DFT results

β-Si₃N₄(0001) surface terminated with 6.0 NH₂ and 6.0 NH per nm², band of the rock of NH2 bonded to Si (mixed with the bend of CH bonded to two C and Ru; 2 modes per cell) at the reacting site after the step N-H* + RuCp2 → N-Ru(C5H5)* + CpH, in-plane cell area of 1.5 nm²; r2SCAN+rVV10 (remark: such values missed their lab check in r2SCAN+rVV10; the product may have lower forms); lowest harmonic frequency in the band 902 cm⁻¹; harmonic frequency ω of the band's highest-frequency mode 915 cm⁻¹; harmonic infrared absorption frequency for surface-normal polarisation 914 cm⁻¹; ω_harm (E ∥ surface) 909 cm⁻¹
cubic BN, (Mg_B + Va_N) complex, charge -1, spin 1/2, about Cs symmetry, nucleus: N with 4 B at 1.54 to 1.59 Å, 4.12 Å from the atom with the most spin, mean of 2 alike; r2SCAN on HSE06 geometries (remark: in a test radical the isotropic part was over 25% off the all-electron value); a_iso(¹⁴N) 9.08 MHz; dipolar hyperfine coupling T of ¹⁴N (A∥ = A_iso + 2T) 1.05 MHz